Task: estimate the r2SCAN meta-GGA result for PbSn3Te4 (Cmmm, orthorhombic).
Answer: formation energy -0.3 eV per atom

Q: What does AM05 give for C2InSc4Sn (P-6m2, hexagonal) (remark: doubtful: it includes the strain energy of another functional's geometry)?
A: The formation energy is -0.7 eV per atom.

Q: What does r2SCAN+D3(BJ) give for an ultrathin sheet of ordered W0.5Mo0.5STe (Pm, monoclinic) (1-layer)?
A: The formation energy is -0.4 eV per atom.

Task: estimate the HSE06 hybrid DFT result for Br2Cl4KRbZr (I-4, tetragonal).
Answer: formation energy -2.0 eV per atom

Q: What does r2SCAN meta-GGA give for Au4CuGa (Cmmm, orthorhombic)?
A: The formation energy is -0.1 eV per atom.

Task: estimate the PET-MAD-S 1.6+D3(BJ) (machine-learned potential) result for BrPoSc (Pmmn, orthorhombic).
Answer: formation energy -1.5 eV per atom

Task: estimate the HSE06 hybrid DFT result for AsCs2PS6 (Imm2, orthorhombic).
Answer: formation energy -0.7 eV per atom

Task: estimate the GGA-PBEsol result for Ta2TiW4 (C2/m, monoclinic).
Answer: formation energy -0.1 eV per atom

Q: What does GGA-PBEsol give for Al3CoNi2Zr3 (P-62m, hexagonal)?
A: The formation energy is -0.6 eV per atom.

Q: What does SevenNet-0+D3(BJ) (machine-learned potential) give for ScSi2TaO8 (I-4m2)?
A: The formation energy is -3.0 eV per atom.

Q: What does GGA-PBEsol give for ordered Ta0.375Nb0.625 (Im-3m, cubic)?
A: The formation energy is 0.0 eV per atom.

Task: estimate the DFT-LDA result for Fe2NiGa (I4/mmm) (remark: doubtful: it includes the strain energy of another functional's geometry).
Answer: formation energy -0.2 eV per atom

Q: What does PET-OMat-S (machine-learned potential) give for ordered CoGe1.5Si0.5 (Aem2, orthorhombic)?
A: The formation energy is -0.2 eV per atom.

Q: What does r2SCAN+SOC give for SrPtSb (P-6m2) (remark: doubtful: it includes the strain energy of another functional's geometry)?
A: The formation energy is -1.1 eV per atom.

Q: What does BEEF-vdW give for Ag3AuCu2Ga4 (Amm2) (remark: doubtful: it includes the strain energy of another functional's geometry)?
A: The formation energy is 0.0 eV per atom.

Q: What does r2SCAN meta-GGA give for Be2SnSiP4 (I-4)?
A: The formation energy is -0.4 eV per atom.

Task: estimate the GGA-PBEsol result for ordered Hf0.5Ti0.5B2 (I-4m2, tetragonal).
Answer: formation energy -1.0 eV per atom

Task: estimate the r2SCAN+SOC result for Ta2NbCN2 (P3m1) (remark: doubtful: it includes the strain energy of another functional's geometry).
Answer: formation energy -1.0 eV per atom

Task: estimate the r2SCAN meta-GGA result for LaPtBN (P4/nmm).
Answer: formation energy -1.3 eV per atom

Task: estimate the GGA-PBEsol result for Au2PRbSe4 (I222, orthorhombic).
Answer: formation energy -0.3 eV per atom

Task: estimate the GGA-PBEsol result for Al8Co3RuTa2Ti2 (Fmm2, orthorhombic).
Answer: formation energy -0.3 eV per atom

Q: What does PET-OMat-S (machine-learned potential) give for Ba3Mg4Sb6Zn2 (P31m, trigonal)?
A: The formation energy is -0.7 eV per atom.

Task: estimate the PET-MAD-S 1.6 (machine-learned potential) result for CdPb2SeTe2 (P3m1, trigonal).
Answer: formation energy -0.5 eV per atom

Q: What does r2SCAN+D3(BJ) give for Mo6Nb2Ta (C2/m, monoclinic) (remark: doubtful: it includes the strain energy of another functional's geometry)?
A: The formation energy is -0.1 eV per atom.

Task: estimate the r2SCAN meta-GGA result for SeSnTeZn (P6_3mc, hexagonal) (remark: doubtful: it includes the strain energy of another functional's geometry).
Answer: formation energy -0.4 eV per atom

Q: What does vdW-DF-cx give for Ca3Ag2 (P4/mbm) (remark: doubtful: it includes the strain energy of another functional's geometry)?
A: The formation energy is -0.3 eV per atom.

Task: estimate the HSE06 hybrid DFT result for Ti2CuAl4 (R3m) (remark: doubtful: it includes the strain energy of another functional's geometry).
Answer: formation energy -0.1 eV per atom

Q: What does r2SCAN+rVV10 give for AuInNiSn (C2/m, monoclinic)?
A: The formation energy is -0.2 eV per atom.

Task: estimate the MACE-MPA-0 (machine-learned potential) result for Ge3Ni2SiTiV (C2/m, monoclinic).
Answer: formation energy -0.3 eV per atom

Task: estimate the DFT-LDA result for AgIn2NaS6Zn2 (Pm, monoclinic) (remark: doubtful: it includes the strain energy of another functional's geometry).
Answer: formation energy -0.7 eV per atom

Task: estimate the SevenNet-0 (machine-learned potential) result for ordered BeGeP0.5As1.5 (C2, monoclinic).
Answer: formation energy -0.2 eV per atom

Task: estimate the PET-MAD-S 1.6 (machine-learned potential) result for LaRu2GeSi (I4mm).
Answer: formation energy -0.8 eV per atom